DFT results

DFT-r2SCAN run on V2Al5Ge5 (Cmcm) finished: modulus of rigidity (G) = 72.1 GPa, Young's modulus = 176 GPa, Poisson ratio = 0.22, volumetric mass density = 5.07 g/cm³, bulk modulus (K) = 105 GPa, universal anisotropy index A^U = 0.18
r2SCAN+U run on MgMnO12P4 (C2/c, #15) finished: 3d orbital population per Mn atom (occupied states) = 5.2, DOS-weighted average of E − E_VBM over occupied Mn 3d states = -1.77 eV, 3p orbital population per P atom (occupied states) = 1.1, DOS-weighted average of E − E_VBM over occupied P 3p states = -7.02 eV, 2p orbital population per O atom (occupied states) = 5.0, DOS-weighted average of E − E_VBM over occupied O 2p states = -4.37 eV